crystal; space group; method; elastic shear modulus [GPa]; Young's modulus (Y) [GPa]
Sc3Ge; P63/mmc; r²SCAN; 41; 103
SrCa4O5; I4/m; r²SCAN; 75; 184
FeIrO3; P63/mmc; r²SCAN; 74; 200
NbV2S; Cmcm; r²SCAN; 100; 258
AuCrS2; P63/mmc; r²SCAN; 33; 87
LiAl2O3F; R-3m; r²SCAN; 87.9; 219
BaU2O6; Pbcn; r²SCAN+U; 36; 92
Y2ReFe3; P63/mmc; r²SCAN; 24; 68
CaCu3Tc4O12; Im-3; r²SCAN+U; 98; 258
CuTiNbO5; P21; r²SCAN; 35.2; 91
Nb15Al3Sn2; R32; r²SCAN; 34; 95
CuZnGaS3; C222; r²SCAN; 38; 99